Calculations on trigonal Cu3Ni4Ge2 (space group P-3m1) with DFT-r2SCAN yield an E_form of -0.12 eV per atom.
Calculations on hexagonal ScSi2 (space group P6/mmm) with DFT-HSE06 yield a DOS within ~0.2 eV of EF of 0.550 states/eV per atom and a Fermi-surface average of vF of 6.756 10⁵ m/s.
With DFT-r2SCAN, we obtain for tetragonal BaNi2Pb2O7 (space group I4/mmm) (remark: not the ground state) a computed energy band gap of 0.00 eV.
Calculations on IrSiGe (space group Pmn21) with DFT-HSE06 yield a DOS within ~0.2 eV of EF of 0.258 states/eV per atom, an isotropic shear modulus μ (Hill approximation) of 90.27 GPa, a Young's modulus (Voigt–Reuss–Hill average) of 230.0 GPa, a Hill-averaged Poisson ratio of 0.274, a polycrystalline P-wave velocity of 5.372 km s⁻¹ and a transverse sound velocity vt of the polycrystalline aggregate of 2.996 km s⁻¹.
With DD-RSH-CAM, we obtain for monoclinic K2PdO3 (space group C2/m) a computed energy band gap of 3.29 eV.
Calculations on hexagonal Mo4C2SiGe (space group P-6m2) with DFT-r2SCAN yield a DOS within ~0.2 eV of EF of 0.548 states/eV per atom.
With PET-OMat-S (machine-learned potential), we obtain for TiAgCu4 (space group F-43m) (+4.5% shear strain between [001] and [110]) (remark: without LO-TO splitting) a highest phonon wavenumber at q = 0 (without LO–TO splitting) of 354 1/cm.
Calculations on rhombohedral Au3NbS3Te (space group R3m) with DFT (LDA) yield a V/N of 24.8 Å3/atom.
Calculations on orthorhombic MoP2 (space group Cmc21) (shear strain of +2.25% between the [001] and [010] directions) with DFT-PBEsol (remark: doubtful) yield a λ of 0.181 and an electron MFP at 300 K of 16.30 nm.
Calculations on trigonal Ag2LiRhH6 (space group P-3m1) with optB88-vdW yield an electron band mass of 0.50 m0.
Calculations on TaPd2 (space group Immm) (-0.75% biaxial strain in the (100) plane) with DFT-HSE06 (remark: without LO-TO splitting) yield a highest phonon wavenumber at q = 0 (without LO–TO splitting) of 215 1/cm.
Calculations on Mg2Sc6O (space group Fm-3m) with MACE-MPA-0 (machine-learned potential) yield an E_form of -0.67 eV per atom.